At the binary-encounter-Bethe (BEB) theory on Hartree-Fock orbitals with an ωB97M-V threshold level, gaseous Cr(C6H6)(CO)2 (name: (benzene)dicarbonylchromium) (remark: not checked against measurements; a ground state's spin is unsure) shows a peak value of the total electron ionisation cross-section Q_ion of 20.7 Å² and an incident electron energy at maximum ionization cross section of 83 eV. According to binary-encounter-Bethe (BEB) theory on G0W0 levels//ωB97X-D3(BJ), gaseous Ta(NtBu)F (name: (tert-butylimido)fluorotantalum) (remark: not checked against measurements; spin-contaminated) has a peak value of the total electron ionisation cross-section Q_ion of 20.5 Å² and an incident electron energy at maximum ionization cross section of 72 eV. According to binary-encounter-Bethe (BEB) theory on G0W0 levels//ωB97X-D3(BJ), gaseous NbCl5(PH3) (name: pentachloro(phosphine)niobium) (remark: not checked against measurements) has a peak value of the total electron ionisation cross-section Q_ion of 27.0 Å² and an incident electron energy at maximum ionization cross section of 66 eV. At the binary-encounter-Bethe (BEB) theory on Hartree-Fock orbitals with an ωB97M-V threshold level, gaseous AlCl2(SMe) (name: dichloro(methanethiolato)aluminium) (remark: this method missed its lab check) shows a peak value of the total electron ionisation cross-section Q_ion of 14.9 Å². According to binary-encounter-Bethe (BEB) theory on Hartree-Fock orbitals with an ωB97M-V threshold, gaseous CuHF (name: fluorohydridocopper) (remark: not checked against measurements) has a peak value of the total electron ionisation cross-section Q_ion of 4.67 Å². According to binary-encounter-Bethe (BEB) theory on G0W0 levels//ωB97X-D3(BJ), gaseous AlH(NMe3) (name: hydrido(trimethylamine)aluminium) (remark: this method missed its lab check) has a peak value of the total electron ionisation cross-section Q_ion of 16.2 Å². At the binary-encounter-Bethe (BEB) theory on Hartree-Fock orbitals with an ωB97M-V threshold level, gaseous SiCpMe3 (name: (cyclopentadienyl)trimethylsilane) (remark: this method missed its lab check) shows a peak value of the total electron ionisation cross-section Q_ion of 22.8 Å². At the binary-encounter-Bethe (BEB) theory on G0W0 levels//ωB97X-D3(BJ) level, gaseous MoCl3(PMe3)2 (name: trichlorobis(trimethylphosphine)molybdenum) (remark: not checked against measurements) shows a peak value of the total electron ionisation cross-section Q_ion of 45.2 Å² and an incident electron energy at maximum ionization cross section of 66 eV.